First-principles data

Formula, Space group, Method, Surface energy [J/m²]
Mg2Tl(10-11) surface, P-62m, r2SCAN meta-GGA, 0.58